DFT results

r2SCAN+rVV10 predicts that a Cl atom (bonded to Ge of the surface; one of 2 alike) of reacted Cl2 (split into 2 × Cl (on Ge)) on clean Ge(100)-p(2×2) with buckled dimers (coverage 0.78 per nm²) (remark: other products may be lower) has a Cl–Ge bond length to the surface of 2.18 angstrom and a height relative to the topmost heavy atom of the surface before adsorption of 1.6 angstrom.